DFT results

LDA predicts that P42/nmc-phase Hf0.5Zr0.5O2 (tetragonal) (epitaxial constraint: polar phase (011), biaxial strain 0%, orientation of lowest energy for this phase, 1 SQS, Hf16Zr16O64) (remark: not checked against measurements) has a mean electronic dielectric constant of 5.37.
transition-state theory on rev-vdW-DF2//r²SCAN+rVV10 predicts that the reaction [C5H7O2]* + Ru(EtCp)2 → EtCp* + [C5H7O2]Ru(EtCp)* (Ru(EtCp)2 = bis(ethylcyclopentadienyl)ruthenium) at a full inhibitor layer of acetylacetone (enol) (bound by Hacac + OH* → C5H7O2* + H2O; 3.3 per nm²) on amorphous HfO2 with 6.7 OH per nm² (1.19 nm² cell, gas at 10 Pa) (remark: not checked against measurements; crowded by its periodic images; from a constrained structure, not a true saddle; one patch of a glass that a learned potential made; with estimated vibrations) has a log k (base 10, k in s⁻¹) for the surface reaction from the adsorbed state at 250 °C of -30.8.
r²SCAN+rVV10 predicts that the reaction SiH3CH3(g) → SiH3* + CH3* (dissociative adsorption) at the two atoms of one dimer (bare Si and bare Si) on otherwise Cl-covered Si(001)-2×1 (2.36 nm² cell) has a ΔZPE (adsorbed reactants → transition state) of -0.02 eV, a ZPE correction to the TS energy (relative to separated reactants) of 0.00 eV, a ZPE contribution to the adsorption energy of the intact reactant of 0.02 eV and a zero-point correction to the reaction energy (from the separated reactants to the product) of 0.04 eV.
transition-state theory on r²SCAN+rVV10 predicts that one HCl molecule in a-C:H with a hydrogen content of 36 at.% (simulation cell C96H54) (passing through one cell's bottleneck, a ring of 24 C, centre 1.65 Å from the closest atom of the undisturbed matrix, closest approach of H to C 1.62 Å) (remark: not checked against measurements; the glass is a bond-switching model; for the intact gas, which may also react with the glass; a lower path may be missing; uncertain by an order of magnitude or more; a real film may be far more permeable) has a log10 P at 200 °C for that cell (dilute-gas permeability P in mol/(m·s·Pa)) of -33.9 and a log10 P at 400 °C for that cell (dilute-gas permeability P in mol/(m·s·Pa)) of -28.4.
LAK on r²SCAN geometries predicts that an O atom (bonded to 3 Ga at 1.82 to 1.91 Å) in In-Ga-O in the amorphous phase (In:Ga at. ratio 1:5) (quenched sample no. 2, free of defects) (remark: such values missed their lab check; a learned potential made the glass) has an electric quadrupole coupling constant C_Q of the O-17 nucleus of 6.20 MHz.
ωB97M-V with measured sublimation enthalpies and rev-vdW-DF2's formation energy of the solid predicts that the reaction 3 [Al(N(CH3)2)3]2(g) + Ru(CO)4(g) → RuAl6(s) + 9 HN(CH3)2(g) + 9 CH3NCH2(g) + 4 CO(g) (remark: this method missed its lab check) has a reaction enthalpy at 298 K of 20.10 eV.
B2GP-PLYP-D3(BJ)//ωB97X-D3(BJ) gives the gas-phase dissociative electron attachment e⁻ + SnMe2 → SnMe⁻ + CH3 (remark: not checked against measurements) a thermochemical reaction threshold ΔE(0 K) of 1.47 eV.
HSE06 (partly with r²SCAN force constants) + T-matrix and Boltzmann transport gives H substituting for O (H_{O}) in rutile SnO2 (q = +1, defect density 1×10²⁰ cm⁻³, RTA at 300 K, without phonon-carrier scattering) (remark: the same calculation in r2SCAN missed its lab check on dopants that give free carriers; the defect's scattering is probably a little low) a ν at 50% cumulative κ_L of 3.4 THz and a phonon mean free path Λ corresponding to a normalized cumulative thermal conductivity of 50% of 38 nm.
r2SCAN gives a Si dangling bond (backed by three Si, a centre of the Pb family) near the interface of Si4O5N2 on Si(001) (0.9 Å into the Si from interface 1, total charge +1, reaction: among the atoms of Si-H + H in a bond of the channel, a step that breaks Si-H and Si-H and forms Si-Si and H-H) (remark: one path at one site in one model; a more direct path may be much lower; a lower spin state wasn't relaxed; the same calculation in HSE06 missed its lab check) a barrier for the forward reaction of 1.21 eV.
PBE0-D3(BJ)//ωB97X-D3(BJ) predicts that the gas-phase dissociative ionization e⁻ + BCl(OiPr) → B(OiPr) + Cl⁺ + 2 e⁻ (remark: not checked against measurements) has a thermochemical reaction threshold ΔE(0 K) of 16.39 eV.
binary-encounter-Bethe (BEB) theory on Hartree-Fock orbitals with an ωB97M-V threshold gives gaseous CH2(SiH3)2 (name: 1,3-disilapropane) (remark: not checked against measurements) a total electron-impact ionization cross section at 100 eV of 10.4 Å², a total electron-impact ionization cross section at 200 eV of 7.83 Å², a total electron-impact ionization cross section at 500 eV of 4.39 Å² and a total electron-impact ionization cross section at 1000 eV of 2.61 Å².
r²SCAN+rVV10 predicts that a neutral C atom on Si's site in clean Si(001)-2×1, strained by −3.0% in its plane (simulation cell of area 2.22 nm²) has a mean length of the C atom's bonds to the host (in the top atomic layer) of 1.83 Å, a mean length of the C atom's bonds to the host (in the second atomic layer) of 1.96 Å, a mean length of the C atom's bonds to the host (in the third atomic layer (between the dimer rows)) of 1.98 Å, a mean length of the C atom's bonds to the host (in the fourth atomic layer (between the dimer rows)) of 1.99 Å, a mean length of the C atom's bonds to the host (in the fourth atomic layer (under a dimer row)) of 1.95 Å and a mean length of the C atom's bonds to the host (in the sixth atomic layer) of 1.98 Å.
r²SCAN+rVV10 predicts that the reaction O-H* + Hf(MeCp)2Me2 → O-Hf(MeCp)2Me* + CH4 (Hf(MeCp)2Me2 = dimethylbis(methylcyclopentadienyl)hafnium) on OH-terminated amorphous TiO2 (4.1 OH nm⁻²) (supercell area of 1.46 nm²) (remark: not checked against measurements; one patch of a glass that a learned potential made) has a final-state energy with products adsorbed, relative to reactants at infinite separation of -3.16 eV, an overall energy change of reaction from isolated reactants to isolated products of -2.87 eV and a desorption energy of the gaseous by-product of 0.29 eV.
r2SCAN predicts that cubic Mo (space group Im-3m, cubic) (constant hydrostatic P = −2 GPa, (112)[-1-11] shear, other σ_ij relaxed, stress and strain referenced to the state under P alone) has a length of the most stretched Mo–Mo bond at 0% shear strain of 3.159 angstrom, a length of the most stretched Mo–Mo bond at 1.4% shear strain of 3.177 angstrom, a length of the most stretched Mo–Mo bond at 3.5% shear strain of 3.205 angstrom, a length of the most stretched Mo–Mo bond at 7% shear strain of 3.255 angstrom, a length of the most stretched Mo–Mo bond at 10.5% shear strain of 3.309 angstrom and a length of the most stretched Mo–Mo bond at 14% shear strain of 3.365 angstrom.
transition-state theory on r²SCAN+rVV10 gives WF6 adsorbed on a full inhibitor layer of acetylacetone (enol) (bound by Hacac + NH2* → C5H7O2* + NH3; 3.4 per nm²), less one molecule per cell, on amorphous Si3N4, surface groups: 4.3 NH2/nm² + 4.3 NH/nm² (supercell area of 1.16 nm²) (remark: not checked against measurements; one patch of a glass that a learned potential made; the slab has a lower form; with estimated vibrations) a k_B T² d ln k_des/dT for molecular desorption at 400 °C of 0.33 eV, a log10 of the attempt frequency for molecular desorption in s⁻¹ at 400 °C of 15.5, a common logarithm of k_des in s⁻¹ for the molecularly adsorbed species leaving intact at 250 °C of 12.3 and a common logarithm of k_des in s⁻¹ for the molecularly adsorbed species leaving intact at 400 °C of 13.0.
r²SCAN+rVV10 predicts that Pca2_1 HfO2:(La,Ce) with 6.25% La and 3.12% Ce on the cation sublattice and 1.56% charge-compensating V_O on the O sublattice (fully relaxed, single Hf29La2CeO63 SQS) has an effective coordination number of oxygen of 3.3 and a mean bond distance of O to its bonded neighbours of 2.139 angstrom.